Calculated properties

We ran PBE0-D3(BJ) on r2SCAN+rVV10 geometries on the reaction Si-N + H2S → Si-SH + H-N of one molecule with one Si-N bond in amorphous Si2N2O (at one 1.75 Å bond picked as typical, with the attacked Si bonded to 1 O and 3 N, and the leaving N to 3 Si at angles of 87° and 134° to the bond) (remark: barely checked against measurements; a learned potential made the glass; probably about 0.2 eV too low, to judge by coupled cluster on molecules; the attacked bond doesn't fully break) and found that its energy of the transition state with respect to the separated reactants (free molecule and glass) is 3.51 eV and its transition-state energy above the molecule's lowest state beside the bond is 3.61 eV.
When the reaction Si-H* + Ge2H6 → Si-GeH3* + GeH4 (ligand exchange on a hydrogen-ended surface; GeH3 = germyl) on H-terminated Si(100)-(2×1) with one H per dimer atom (A_cell = 1.18 nm²) is calculated with rev-vdW-DF2//r2SCAN+rVV10 (remark: not checked against measurements), the ΔE‡ relative to the adsorbed reactants is 2.20 eV, the barrier height measured from the separated reactants is 1.83 eV, the activation barrier for the reverse reaction, starting from the adsorbed products is 1.00 eV and the overall barrier for reaction and desorption, taken as the largest uphill energy difference from any earlier to any later state is 2.20 eV.
When GaH2(CH3) + AlH3 → GaH3 + AlH2(CH3) (gas-phase ligand exchange) is calculated with ωB97X-D3(BJ), the length of the newly formed Ga–H bond in the first product is 1.57 Å, the Mayer bond order of the new Ga-H bond in the first product is 0.96, the q_Hirshfeld(Ga) in product 1 is 0.40 e, the r(Al–C) for the bond formed in the second product is 1.95 Å, the Mayer bond order of the new Al-C bond in the second product is 1.07 and the Hirshfeld charge on Al in the second product is 0.52 e.
We ran RPBE//rev-vdW-DF2 on SiH(CH3)3 adsorbed on the (110) face of molybdenum already covered with 2.3 cyclopentadienyl ligands per square nanometer (slab cell with a surface area of 1.75 nm²) (remark: the same calculation in rev-vdW-DF2 missed its lab check on clean surfaces; an adsorbed state may be short-lived) and found that its E_ads (negative if bound) is 0.58 eV.
We ran DFT (r2SCAN) on a Cl interstitial in hafnium diboride (P6/mmm) (alternative low-energy configuration, Cl coordinated to 1 B and 3 Hf, 1.28 Å from the closest B site of the defect-free lattice) (remark: rough, from a coarse k-mesh) and found that its defect relaxation volume is 24.1 Å^3.
We ran HSE06//r2SCAN+rVV10 on the reaction Cl(g) → Cl(surface) on initially clean In0.5Ga0.5As(110) after adsorption of 8.2 Cl atoms per nm² (1.46 nm² slab cell) (remark: r2SCAN+rVV10 missed its lab check on metals; a rebuilt layer, which a real surface needn't reach; the alloy is an ordered stand-in) and found that its integral reaction energy at this coverage, averaged from zero coverage is -2.87 eV.
When an O atom (bonded to 2 In and 2 Zn; 2.97 Å from the defect) at an O vacancy holding one H (charge +1; as H on metal; the missing O was bonded to 2 In and 2 Zn; nearest metals Zn at 2.0 Å, In at 2.1 Å, Zn at 2.1 Å, In at 2.5 Å and Zn at 2.9 Å) in amorphous oxide of In and Zn in the atomic ratio 1:2 is calculated with HSE06 on r2SCAN geometries (remark: such values missed their lab check; a learned potential made the glass), the C_Q (e²qQ/h) of ¹⁷O is -2.43 MHz.
When an In atom (bonded to 5 O; 3.66 Å from the defect) at an O vacancy (charge 0; the missing O was bonded to 3 In and 1 Zn; nearest metals In at 1.6 Å, In at 2.1 Å, In at 2.4 Å, Zn at 2.7 Å and In at 3.7 Å) in amorphous oxide of In and Zn in the atomic ratio 2:1 is calculated with LAK on r2SCAN geometries (remark: such values missed their lab check, which had only other elements; a learned potential made the glass; it may ionize in a larger cell), the QCC C_Q for In-115 is 195 MHz.